DFT results

Formula  Space group  Case  Functional  Remark  Result  observed
TiZrSi2  Pmn21, No. 31  -  PET-MAD-S 1.6 (machine-learned potential)  without LO-TO splitting  highest zone-center phonon 418 cm⁻¹  -
nickeline (NiAs)  P63/mmc, No. 194  -  LDA  -  density of states within about 0.4 eV of the Fermi level 0.620 states/eV per atom  -
(100)-oriented PdCoGe2 surface  Pmn21, No. 31  10.2 Å thick layer  GGA-PBEsol  -  mean distance to the nearest neighbour 2.345 Å; distance between the film's outermost nuclei 8.568 Å; shortest distance between two atoms 2.266 Å  -
W2TaCN2  Cm, No. 8  P incorporated on the N sublattice (PN) (next to 3 Ta and 3 W), doped with 16.7% phosphorus  GGA-PBE  -  density of states within about 0.4 eV of the Fermi level 0.283 states/eV per atom  -
Ti2Hf3N5  C2/m, No. 12  C incorporated on the N sublattice (CN) (site 1 of 3), 1 out of 15  GGA-PBE  -  substitution energy 1.11 eV  -
Hf4N3  I4/mmm  neutral N vacancy (site 2 of 2), 35-atom cell  r²SCAN+D3(BJ)-ATM+SOC  -  density of states within about 0.4 eV of the Fermi level 0.455 states/eV per atom  -
(010)-oriented TiHfSi2 surface  Pmn21, No. 31  13.3 Å thick layer  PET-OMAD-S (machine-learned potential)  -  surface energy 2.55 J/m²  -
LaMg4Ba  F-43m, No. 216  neutral Mg vacancy defect (VMg), 24-atom host supercell, chemical potentials taken from the elemental phases  GGA-PBEsol  -  formation energy 1.12 eV  -
HgZn2Se3  Imm2  (100) surface, 6.1 Å film  PBE+D3(BJ)  -  electron affinity 4.06 eV  -
(11-20)-oriented InAlO3 surface  R3c, No. 161  7.7 Å thick layer  GGA-PBEsol  -  surface energy 1.41 J/m²  -
Pb6S3Se2Te  C2/m, No. 12  -  GGA-PBEsol  -  volume 27.7 Å³ per atom  -
ZnMgSiO4  Imma, No. 74  neutral Mg vacancy defect (VMg), supercell size: 28 atoms  GGA-PBEsol  doubtful: the moment doesn't fit the electron count, so bands are partly filled on this k-mesh  net spin moment of the cell 1.336 μB; largest spin moment on one atom 0.124 μB  -
TaMo7N8  P3m1  neutral N vacancy (site 4 of 4), 32-atom cell, from the pure elements  PET-MAD-S 1.6 (machine-learned potential)  -  formation energy 2.19 eV  -
PbTlI3  Cmcm, No. 63  neutral I vacancy defect (VI) (site 2 of 2), supercell size: 30 atoms  r²SCAN  -  net spin moment of the cell 1.002 μB; largest spin moment on one atom 0.145 μB  -
(001)-oriented NbTi2CN2 surface  Immm, No. 71  9.1 Å thick layer  GGA-PBEsol  -  density of states within about 0.2 eV of the Fermi level 0.451 states/eV per atom  -
Cd4S3Se  P3m1, No. 156  neutral S vacancy defect (VS) (site 3 of 3), supercell size: 32 atoms  GGA-PBEsol  -  mean outward shift of the defect site's first shell of neighbours -0.236 Å; largest shift of a host atom 0.752 Å  -
hexagonal Ta2N  P-31m, No. 162  neutral H interstitial (H_i), supercell size: 27 atoms  GGA-PBEsol  -  density of states within about 0.4 eV of the Fermi level 0.377 states/eV per atom  -
ScGaO3  R3c  -  PBEsol0  -  calculated band gap 6.34 eV  -
orthorhombic SiSe2  Ibam  under +1.5% of biaxial strain in the (100) plane  PBE0@PBE  -  calculated widest gap near the Fermi level 3.184 eV; calculated gap between filled and empty levels 3.184 eV  unstrained SiSe2 (phase not stated): band gap = 2.4 eV
Pd2Si  I4/mmm, No. 139  biaxially strained by +1.5% in the (001) plane  rev-vdW-DF2  -  density of states within about 0.4 eV of the Fermi level 0.418 states/eV per atom  -
Pt3TeSSe4  -  ultrathin sheet  GFN1-xTB (tight binding)  -  calculated band gap 0.85 eV  -
CrAlCdS4  Imma, No. 74  -  HSE  -  largest spin moment on one atom 2.864 μB  -
Pd2Au3  -  (100) film, about 8 Å thick ({211} on the underlying cubic axes), with Co for the outermost Pd  GGA-PBE  -  calculated band gap 0.00 eV  -
CrMoC2  P-3m1, No. 164  neutral Mo vacancy defect (VMo), supercell size: 36 atoms  GGA-PBEsol  -  mean outward shift of the defect site's first shell of neighbours 0.038 Å; largest shift of a host atom 0.069 Å  -
Li4Mg8Ga3Ag  Pm-3m  -  GGA-PBE  -  density of states within about 0.4 eV of the Fermi level 0.239 states/eV per atom; energy of mixing from LiMg2Ag and LiMg2Ga in the Fm-3m structure -17.20 meV/atom  -
(11-20)-oriented AlCaLiF6 surface  P312, No. 149  7.5 Å thick layer  GGA-PBEsol  -  surface energy 0.74 J/m²  -
B3 BeS  -  As incorporated on the S sublattice (AsS), doped with 6.25% arsenic  HSE  doubtful  net spin moment of the cell 1 μB  -
LiBr  I4/mmm, No. 139  Te incorporated on the Br sublattice (TeBr), 1-in-16 doping, with +2% equibiaxial strain parallel to (001)  revPBE  doubtful: it includes the strain energy of another functional's geometry  substitution energy 3.16 eV  -
In2Cu3Ag3  Pmm2, No. 25  Cd incorporated on the In sublattice (CdIn) (site 2 of 2), doped with 25% cadmium  r²SCAN  -  density of states within about 0.4 eV of the Fermi level 0.284 states/eV per atom  -
NaSnSb  P63mc  (10-10) surface, 3.7 Å film  GGA-PBE  -  ionization energy 4.51 eV  -
MgZnSe2  P3m1  -  GGA-PBEsol  -  lattice constant a 4.086 Å; lattice constant c 6.711 Å; density 4.238 g/cm³; mean distance to the nearest neighbour 2.475 Å; shortest distance between two atoms 2.444 Å  -
TaSiC2  P63mc  (10-10) surface, 8.3 Å film  GGA-PBEsol  -  density of states within about 0.2 eV of the Fermi level 0.211 states/eV per atom  -